Computed values

- SrCa2MgAu4 (R-3m): r2SCAN Drude plasma energy ħΩ_p 4.21 eV, rms electron group velocity at E_F 5.10 ×10⁵ m/s, ρλ 16.2 ×10⁻¹⁶ Ω m², ħω_p,min 3.89 eV, ħω_p (max) 4.36 eV, electrical resistivity times electron mean free path (ρ·λ) for transport along the best axis 15.1 ×10⁻¹⁶ Ω m²
- LaMnNiGe₂ (I-4m2, No. 119): r2SCAN Drude plasma energy ħΩ_p 3.73 eV, rms electron group velocity at E_F 5.27 ×10⁵ m/s, ρλ 21.2 ×10⁻¹⁶ Ω m², ħω_p,min 3.32 eV, ħω_p (max) 4.43 eV, electrical resistivity times electron mean free path (ρ·λ) for transport along the best axis 16.2 ×10⁻¹⁶ Ω m²
- ScMo₅ (C2/m, No. 12): r2SCAN Drude plasma energy ħΩ_p 5.62 eV, rms electron group velocity at E_F 5.58 ×10⁵ m/s, ρλ 9.32 ×10⁻¹⁶ Ω m², ħω_p,min 4.44 eV, ħω_p (max) 6.23 eV, electrical resistivity times electron mean free path (ρ·λ) for transport along the best axis 7.86 ×10⁻¹⁶ Ω m²
- SrPt₆B₂ (P6/mmm, No. 191): r2SCAN Drude plasma energy ħΩ_p 5.00 eV, rms electron group velocity at E_F 7.44 ×10⁵ m/s, ρλ 15.5 ×10⁻¹⁶ Ω m², ħω_p,min 4.87 eV, ħω_p (max) 5.25 eV, electrical resistivity times electron mean free path (ρ·λ) for transport along the best axis 15.0 ×10⁻¹⁶ Ω m²